According to SevenNet-0 (machine-learned potential), LuAsS4 (space group I41/amd) has a bulk modulus K of 41 GPa.

According to PET-MAD-S 1.6 (machine-learned potential), YSc2N3 (space group P2/m) has a bulk modulus K of 171 GPa.

According to LDA, tetragonal CoFeNiPt (space group P4mm, No. 99) has a bulk modulus K of 255 GPa.

According to MACE-MPA-0 (machine-learned potential), rhombohedral Ga2O6ScY (space group R3, No. 146) has a bulk modulus K of 162 GPa.

According to PBE, Ta2AsP (space group Imm2) has a bulk modulus K of 189 GPa.

According to Stillinger-Weber (force field), zinc-blende CdS has a bulk modulus K of 61 GPa. When CdS (wurtzite, P63mc) is measured, the bulk modulus is 62 GPa (298 K).

At the PET-OMat-S (machine-learned potential) level, RuCoPt3Al5 (space group Amm2) shows a bulk modulus K of 182 GPa.

At the PBEsol level, monoclinic Ge5Si7 (space group Cm, No. 8) shows a bulk modulus K of 84 GPa.

At the PBE level, cubic InN shows a bulk modulus K of 121 GPa. As measured, InN (wurtzite, P63mc) has a bulk modulus of 144 GPa (X-ray diffraction).

According to PBEsol, cubic ordered In0.25Ga0.75Sb (space group P-43m, No. 215) has a bulk modulus K of 50 GPa.

At the PBE level, monoclinic ordered Cd0.75Hg0.25S0.5Se0.5 (space group Cm, No. 8) shows a bulk modulus K of 48 GPa.

At the PBE+D3(BJ) level, Hf2PS2Cl (space group Pm) shows a bulk modulus K of 35 GPa.

At the PBEsol level, Zn2SnGeO6 (space group C2/m) shows a bulk modulus K of 127 GPa.

At the PET-OMAD-S+D3(BJ) (machine-learned potential) level, Bi2Sb2S3Te3 (space group Cm) shows a bulk modulus K of 40 GPa.

According to Stillinger-Weber (force field), trigonal ordered CdS0.5Se0.5 (space group P3m1, No. 156) has a bulk modulus K of 57 GPa.

According to PET-OMAD-S (machine-learned potential), monoclinic ordered NbAs0.75P0.25 (space group Cm, No. 8) has a bulk modulus K of 161 GPa.

According to PET-OMat-S (machine-learned potential), cubic ordered Sn0.375Si0.125Ge0.5 (space group P-43m, No. 215) has a bulk modulus K of 50 GPa.

According to SevenNet-0 (machine-learned potential), PtAgCu3 (space group R3m) has a bulk modulus K of 142 GPa.

According to PET-MAD-S 1.6 (machine-learned potential), monoclinic ordered GeS0.2Te0.8 (space group Cm, No. 8) has a bulk modulus K of 30 GPa.

According to SevenNet-0 (machine-learned potential), orthorhombic CeCu5LaNi5 (space group Amm2, No. 38) has a bulk modulus K of 123 GPa.

According to MACE-MPA-0 (machine-learned potential), orthorhombic MoN2Ti3 (space group Imm2, No. 44) has a bulk modulus K of 178 GPa.

At the PBEsol level, chalcopyrite MgSiAs2 (space group I-42d) shows a bulk modulus K of 63 GPa.

At the PBEsol level, L12 AgAu3 (space group Pm-3m, No. 221) shows a bulk modulus K of 161 GPa.

According to PET-MAD-S 1.6 (machine-learned potential), rhombohedral ordered Cd0.2Zn0.8S (space group R3m, No. 160) has a bulk modulus K of 70 GPa.